Calculated properties

Na4BiH (#12)
functional: r2SCAN+rVV10
electron DOS effective mass: 0.49 m_e
300 K effective density of conduction-band states NC: 8.7e+18 cm⁻³
energy separation to the next conduction band: 0.73 eV
hole effective mass: 0.69 m_e
hole DOS mass mdh: 1.4 m_e
valence band effective density of states Nv at room temperature: 3.9e+19 cm⁻³

ScRuPdAl (#216)
functional: r²SCAN
formation energy from the elements: -0.85 eV per atom

SrAlSi2 (#164)
functional: r²SCAN
EFG tensor eigenvalue Vzz for Sr: 0.45 ×10²¹ V/m²
EFG asymmetry parameter η at the Sr site: 0.00
Sr quadrupolar coupling constant CQ (absolute value): 3.29 MHz
highest pure quadrupole resonance frequency of strontium: 0.548 MHz
EFG tensor eigenvalue Vzz for Al: 0.68 ×10²¹ V/m²
EFG asymmetry parameter η at the Al site: 0.00

LaPdCd (#189)
functional: r²SCAN
L*: 78
color coordinate a*: 3
colour coordinate b*: 14
CIELAB chroma C*: 14